Computed values

ScBr2I in P63/mmc by WC (remark: doubtful: it includes the strain energy of another functional's geometry) → formation energy -1.32 eV atom⁻¹
YZnAsS in R-3m by HSE06+D3(BJ) → formation energy -1.40 eV atom⁻¹
Zr2RuCo3 in R-3m by LDA (remark: doubtful: it includes the strain energy of another functional's geometry) → formation energy -0.40 eV atom⁻¹
In2SbTe in P4/mmm by rSCAN → formation energy -0.23 eV atom⁻¹
Ba2Bi2O2Te2S in C2/m by PBEsol → formation energy -1.49 eV atom⁻¹
Sn2SiSe6 in R-3 by rVV10 → formation energy -0.26 eV atom⁻¹
GaGeBi in R-3m by optPBE-vdW → formation energy 0.10 eV atom⁻¹
Ba2MgSe2I2 in I4/mmm by r2SCAN → formation energy -2.05 eV atom⁻¹
Y2Si3Ge in C2221 by r2SCAN → formation energy -0.56 eV atom⁻¹
TiSn3C4 in R3m by vdW-DF-cx → formation energy 0.60 eV atom⁻¹
Ti2SSe3 in Pm by LDA (remark: doubtful: it includes the strain energy of another functional's geometry) → formation energy -1.22 eV atom⁻¹
Pd5Pb in R32 by SCAN+rVV10 → formation energy -0.16 eV atom⁻¹